Calculated properties

Nb4Co (Ibam) | DFT-PBEsol | volume per atom: 16 A^3/atom